At the r2SCAN meta-GGA level, a substitutional tin impurity at the yttrium site in orthorhombic F3Y [Pnma, No. 62] shows a distance from the Sn atom to its nearest neighbour, F (charge +1) of 2.06 Å, a displacement of the Sn atom from the lattice site (charge +1) of 0.03 Å, a distance from the Sn atom to its nearest neighbour, F (charge -3) of 2.23 Å and a displacement of the Sn atom from the lattice site (charge -3) of 0.48 Å.